DFT results

Crystal & Space group & Theory & Enthalpy of formation [eV atom⁻¹] \\
\hline
tetragonal Ga4AlSb5 & I-4m2 & DFT (PBE) & -0.16 \\
Sn3GeS8 & P2/m & rev-vdW-DF2 & -0.45 \\